Simulation summary

PBEsol on HSE06 geometries gives a Mg–vacancy defect pair (Mg$_{\mathrm{Ga}}$–v$_{\mathrm{As}}$) in zincblende GaAs (+1 charge state, S = 1/2, near-C3v symmetry) (remark: this charge is never the stable one; not fully relaxed) an integrated spin density summed over all As sites of 0.25 electrons, an integrated spin density summed over all Ga sites of 0.63 electrons and an integrated spin density summed over all Mg sites of 0.13 electrons.